Calculated properties

[HSE06 hybrid DFT] tetragonal ordered Ge0.5Si0.5S2 (No. 82): conduction-band effective mass = 1.06 m_0
[WC] trigonal Be3Zn3S4Te2 (No. 156): conduction-band effective mass = 0.21 m_0
[DFT (PBEsol)] tetragonal tricalcium aluminate (No. 139): conduction-band effective mass = 0.56 m_0
[r2SCAN meta-GGA] monoclinic Li2YScSeS3 (No. 6) (remark: doubtful): conduction-band effective mass = 0.56 m_0
[r2SCAN meta-GGA] rhombohedral Rb5CuSb2 (No. 166): conduction-band effective mass = 0.21 m_0
[DFT (PBEsol)] CaSn5Te6 (C2/m): conduction-band effective mass = 0.12 m_0
[r2SCAN meta-GGA] orthorhombic KCd2InSe2S2 (No. 42): conduction-band effective mass = 0.17 m_0
[DFT (PBEsol)] monoclinic NaCd2GaSeS3 (No. 8): conduction-band effective mass = 0.16 m_0
[r2SCAN meta-GGA] monoclinic Tl2PdHgF6 (No. 12): conduction-band effective mass = 1.56 m_0
[DFT-LDA] monoclinic ordered Mg0.5Hg0.5Te (No. 8): conduction-band effective mass = 0.09 m_0
[MS1] orthorhombic BaAg2SiSe2S2 (No. 42): conduction-band effective mass = 0.21 m_0
[r2SCAN meta-GGA] orthorhombic LiCd2InTe2Se2 (No. 42): conduction-band effective mass = 0.16 m_0
[DFT (PBEsol)] tetragonal LaBiO2S (No. 107): conduction-band effective mass = 0.31 m_0
[r2SCAN meta-GGA] triclinic OsSi4As4 (No. 1) (remark: doubtful): conduction-band effective mass = 0.39 m_0
[MVS] TiSi5C6 (P3m1): conduction-band effective mass = 0.54 m_0
[DFT (PBEsol)] orthorhombic MgSnPAs (No. 24): conduction-band effective mass = 0.09 m_0
[DFT (PBEsol)] BeZn2S3 (R3m): conduction-band effective mass = 0.22 m_0
[OFR2] tetragonal YScV2O8 (No. 82): conduction-band effective mass = 2.19 m_0
[r2SCAN meta-GGA] rhombohedral NaAcSeTe (No. 160): conduction-band effective mass = 0.50 m_0
[r2SCAN meta-GGA] Cs4K2Rb2Se3S (Fmm2): conduction-band effective mass = 0.35 m_0
[WC] monoclinic Ba2CN2Cl2 (No. 12): conduction-band effective mass = 0.48 m_0
[TASK] Cs2RbRhCl6 (Fm-3m): conduction-band effective mass = 1.30 m_0
[r2SCAN meta-GGA] Na2Mg2PAs (P4mm): conduction-band effective mass = 0.21 m_0
[r2SCAN meta-GGA] monoclinic Sr3CaZn2N3Cl3 (No. 8): conduction-band effective mass = 0.31 m_0